reaction TiCpCl2* → TiCl2* + (Cp)* on Si-terminated TiSi(210) (axes b < c < a) | rev-vdW-DF2 (remark: DFT didn't follow the whole path) | TS Ti···C distance (bond cleavage): 2.38 Å | magnitude of the imaginary frequency at the transition state in the rigid-slab approximation: 35 cm⁻¹ | net atomic Bader charges summed over the adsorbate in the transition state: -0.48 e | ΔE_ZPE‡ for the forward reaction: -0.06 eV